{"formula": "Cr3Pt7", "sg": "C2/m", "xc": "r2SCAN", "theoretical density [g cm⁻³]": 17.08, "mean nearest-neighbour (NN) spacing [angstrom]": 2.688, "lattice parameter along the a axis [angstrom]": 14.09, "unit-cell parameter b [angstrom]": 3.918, "length of lattice vector c [angstrom]": 5.479, "β (conventional cell) [degrees]": 102.0}
{"formula": "B4PAsSb2", "sg": "Pmm2", "xc": "PBEsol", "mean atomic volume [Å3/atom]": 15.1}
{"formula": "Ba5Sb2OSe", "sg": "P4/mmm", "case": "on the lattice of Ba5Bi2OSe", "xc": "HSE06", "calculated direct gap Eg,dir [eV]": 1.199, "median energy of optical transitions [eV]": 4.308}
{"formula": "Zn7S2Te5", "sg": "R3m, no. 160", "xc": "HSE06", "remark": "doubtful: it includes the strain energy of another functional's geometry", "formation energy [eV per atom]": -0.65}
{"formula": "MgGeN2", "sg": "R-3m, no. 166", "xc": "HSE06", "mean atomic volume [Å3/atom]": 9.3}
{"formula": "ZrMgN2", "sg": "I4_1/amd, no. 141", "xc": "BEEF-vdW", "mean atomic volume [Å3/atom]": 11.6}
{"formula": "GaSe", "sg": "I4/mmm, no. 139", "lab value": "GaSe (phase not stated): formation enthalpy -145 kJ/mol, or -0.7514 eV/atom (single crystal, 298.15 K, combustion and synthesis calorimetry)", "xc": "MS0", "formation energy [eV per atom]": -0.32}
{"formula": "Au2PdNi3Ta2", "sg": "I2_12_12_1, no. 24", "xc": "r2SCAN", "theoretical density [g cm⁻³]": 15.11, "mean nearest-neighbour (NN) spacing [angstrom]": 2.612, "lattice parameter along the a axis [angstrom]": 5.537, "unit-cell parameter b [angstrom]": 7.265, "length of lattice vector c [angstrom]": 11.35}
{"formula": "SnPt7", "sg": "Fm-3m, no. 225", "xc": "LAK", "remark": "doubtful: it includes the strain energy of another functional's geometry", "formation energy [eV per atom]": -0.15}
{"formula": "bromoform (CHBr3)", "sg": "P6_3, no. 173", "case": "pressure: 2 GPa", "xc": "r2SCAN", "calculated energy band gap [eV]": 3.89}
{"formula": "hcp Co", "sg": "P6_3/mmc, no. 194", "xc": "RPA@PBEsol", "remark": "doubtful: it includes the strain energy of another functional's geometry", "energy relative to the Pm-3n phase [meV atom⁻¹]": -95.37}
{"formula": "Ga2Ca2O5", "sg": "Ima2, no. 46", "xc": "PBEsol", "mean atomic volume [Å3/atom]": 12.1}